compound  symmetry  case  method  result
HfSi  I41/amd  partner: Al(001)  r²SCAN  adhesion work on the Al(001) surface (r2SCAN meta-GGA) 1.92 J m⁻²; wetting ratio with the aluminum (001) surface calculated using the r²SCAN meta-GGA 0.89; interface energy γ_int with the (001) face of aluminum from r²SCAN 0.73 J m⁻²
trigonal TaVC  P3m1  partner: Al(001)  r²SCAN  adhesion work on the Al(001) surface (r2SCAN meta-GGA) 3.05 J m⁻²; wetting ratio with the aluminum (001) surface calculated using the r²SCAN meta-GGA 1.42